First-principles data

At the PBEsol on HSE06 geometries level, C on O's site in MgO in Fm-3m (charge +2, spin 1, about C2v symmetry, nucleus: Mg with 5 O at 1.90 to 2.16 Å and 1 C at 2.10 Å, 2.1 Å from the atom with the most spin, mean of 2 alike) (remark: this charge is never the stable one) shows an e²qQ/h for ²⁵Mg of 8.91 MHz and a Voronoi atomic spin population ρ of 0.042 electrons.